Calculated properties

α-cristobalite SiO2(101) with 2.4 OSiMe3 and 2.4 OH per nm², C atom (in C6H10; bonded to 2 C, and to Si of the surface) of reacted 3-hexyne (turned into C7H13 (with CH3 from the slab, on Si)), coverage 0.61 per nm² | HSE06 ΔSCF on r2SCAN+rVV10 geometries (remark: not checked against measurements; one of several forms of this termination; other products may be lower) | core-level C 1s binding-energy shift (relative to C bonded to 2 C in gaseous hexyne) -1.62 eV
gas-phase dissociative ionization e⁻ + InMe(hfac) → InMe + hfac⁺ (rearranged) + 2 e⁻, hfac: hexafluoroacetylacetonato | PBE0-D3(BJ)//ωB97X-D3(BJ) (remark: not checked against measurements) | thermochemical threshold at 0 K 12.77 eV
initially bare Ag(111), after adsorbing 3.5 Cl per nm², removal of one surface atom as Ag(g), 0.86 nm² cell | RPBE//r2SCAN+rVV10 (remark: not checked against measurements; an upper bound) | removal energy at the easiest site found, with any ligands taken from the surface 2.18 eV
polar Pca2_1 ZrO2(001) slab between the (0001) faces of two zirconium electrodes shorted together, thickness 8 cation layers, hcp-Zr strained to the film's in-plane lattice, single domain, abrupt interfaces, cubic fluorite as the polarization reference | r2SCAN+rVV10 (remark: not checked against measurements; the electrode is strained by up to 6.2%; an electrode reconstructed) | zero-field out-of-plane polarisation of the structure at the film centre, referenced to the cubic fluorite phase 53.7 μC cm⁻² | mid-film electric displacement 54.2 μC cm⁻² | out-of-plane strain ε_zz in the middle of the film (vs. bulk at the same in-plane lattice constants) 0.2 %